Simulation summary

tetragonal Mg₄LaAg (space group P4/mmm, No. 123); MACE-MPA-0 (machine-learned potential); bulk modulus: 40 GPa
Ta3W4Ti (space group Pmm2); PET-OMAD-S (machine-learned potential); bulk modulus: 228 GPa
trigonal Hf₂CN₄ (space group P3̄m1, No. 164); PBEsol; bulk modulus: 177 GPa
LiAlS2O8 (space group C2/m); PBEsol; bulk modulus: 40 GPa
hexagonal SrNiP (space group P6̄m2, No. 187); PBEsol; bulk modulus: 87 GPa
orthorhombic Cd₃SnSe₂Te₂ (space group Fmm2, No. 42); PBEsol; bulk modulus: 50 GPa
tetragonal Ti₅Ru (space group P4/mmm, No. 123); PBEsol; bulk modulus: 139 GPa
monoclinic Li₂ZnIn₂Se₄S (space group Cm, No. 8); PET-OMat-S (machine-learned potential); bulk modulus: 36 GPa
trigonal Cd₂Zn₄S₃Te₃ (space group P3m1, No. 156); PBEsol; bulk modulus: 55 GPa
trigonal MgZn₅O₆ (space group P3̄m1, No. 164); MACE-MPA-0 (machine-learned potential); bulk modulus: 175 GPa
tetragonal PdPt₅Cu₂ (space group I4/mmm, No. 139); PET-OMat-S (machine-learned potential); bulk modulus: 203 GPa
monoclinic ordered HgS₀.₂₅Se₀.₇₅ (space group Cm, No. 8); MACE-MPA-0 (machine-learned potential); bulk modulus: 41 GPa
orthorhombic OsPSb (space group Pmn2₁, No. 31); PET-OMat-S+D3(BJ) (machine-learned potential); bulk modulus: 170 GPa
tetragonal TiNbRu (space group I4mm, No. 107); PBEsol; bulk modulus: 209 GPa
monoclinic Sr₂CaPbTe₄ (space group P2/m, No. 10); HSE06; bulk modulus: 37 GPa
tetragonal MgIn₂S₄ (space group P4̄2m, No. 111); PBEsol; bulk modulus: 36 GPa
rhombohedral Li₄ZnAs₂ (space group R3̄m, No. 166); PBEsol; bulk modulus: 31 GPa
Sc2Ti4O11 (space group C2/m); MACE-MPA-0 (machine-learned potential); bulk modulus: 142 GPa
monoclinic CsSnCl₂Br (space group Cm, No. 8); PBEsol+D3; bulk modulus: 31 GPa
Mn5Ge (space group Cmmm); PET-OMat-S (machine-learned potential); bulk modulus: 86 GPa
triclinic Au₂AsPSe₈ (space group P1, No. 1); PET-OMat-S+D3(BJ) (machine-learned potential); bulk modulus: 18 GPa
WRh5 (space group P-62m); PET-OMAD-S (machine-learned potential); bulk modulus: 304 GPa
cubic perovskite CsMgCl₃ (space group Pm3̄m, No. 221); PET-MAD-S 1.6 (machine-learned potential); bulk modulus: 35 GPa
tetragonal Cs₂K₂OI₂ (space group I4/mmm, No. 139); LDA; bulk modulus: 17 GPa
cubic CuHf₃N₄ (space group Pm3̄m, No. 221); PBEsol; bulk modulus: 269 GPa
rhombohedral Zr₂VMo (space group R3̄m, No. 166); PBEsol; bulk modulus: 136 GPa
tetragonal Sn₄PbGeSi₂ (space group I4̄, No. 82); GFN1-xTB (tight binding); bulk modulus: 61 GPa
monoclinic Mg₂HfGe₃O₁₀ (space group Cm, No. 8); PBEsol; bulk modulus: 163 GPa
trigonal ordered TiTa₀.₅Nb₀.₅N₂ (space group P3m1, No. 156); SevenNet-l3i5 (machine-learned potential); bulk modulus: 206 GPa
tetragonal PtAu₂Zn (space group P4mm, No. 99); PBEsol; bulk modulus: 182 GPa
Ti2NbAl3 (space group Cmmm); PET-MAD-S 1.6 (machine-learned potential); bulk modulus: 119 GPa
trigonal Pb₃SeTe₂ (space group P3̄m1, No. 164); PET-OMAD-S (machine-learned potential); bulk modulus: 43 GPa